Computed values

Q: What does r2SCAN+rVV10 give for Cd2SnPbAs2Sb2 [P1, #1]?
A: The computed bandgap energy is 0.00 eV.

Q: What does r2SCAN give for a (10-10)-oriented GaAl2C surface [P63/mmc, #194] (5.3 Å film)?
A: The computed bandgap energy is 0.00 eV.

Task: estimate the PBEsol result for NiCuSn2 [P-3m1, #164].
Answer: computed bandgap energy 0.00 eV

Q: What does HSE06+D3(BJ) give for KOsOCl4 [C2/m, #12]?
A: The computed bandgap energy is 0.00 eV.

Task: estimate the PBEsol result for a (0001)-oriented La2Pd6B surface [P-3m1, #164] (15.9 Å film).
Answer: computed bandgap energy 0.00 eV

Q: What does HISS give for a two-dimensional structure of ZrSn2S4Se2 [C2/m, #12] (2 layers)?
A: The computed bandgap energy is 1.65 eV.

Q: What does r2SCAN give for a (10-11) surface slab of Ti3In2 (about 8 Å thick ({411} on the underlying cubic axes), with Cd for the outermost In)?
A: The computed bandgap energy is 0.00 eV.

Task: estimate the HSE06 result for SrSc4Zn5 [P4/mmm, #123].
Answer: computed bandgap energy 0.00 eV

When bulk MgB2 (P6/mmm) is measured, the band gap is 0 eV (a metal, no gap).
Q: What does LDA give for a (10-11)-oriented AlB2-type MgB2 surface [P6/mmm, #191] (10.6 Å film)?
A: The computed bandgap energy is 0.00 eV.

Q: What does PBEsol+DMFT give for KSr2RuO5 [Immm, #71] (remark: not the ground state)?
A: The computed bandgap energy is 0.86 eV.

Q: What does N12 give for a (100)-oriented SrZn2GeSi surface [I4mm, #107] (4.3 Å film)?
A: The computed bandgap energy is 0.00 eV.

Task: estimate the HSE06 result for a (11-20)-oriented MgZnGa surface [P-6m2, #187] (10.8 Å film).
Answer: computed bandgap energy 0.00 eV

Task: estimate the HSE06 result for the (110) surface of NbWMo [I4mm] (11.2 Å film).
Answer: computed bandgap energy 0.00 eV

Task: estimate the EV93 result for Co2Ni [I41/amd].
Answer: computed bandgap energy 0.00 eV

Q: What does HSE06 give for a (111)-oriented Ni6Zn2N surface [Fm-3m, #225] (4.2 Å film)?
A: The computed bandgap energy is 0.00 eV.

Task: estimate the HSE06 result for the (010) surface of Cs2SrZn2S4 [C2/m] (8.1 Å film).
Answer: computed bandgap energy 2.53 eV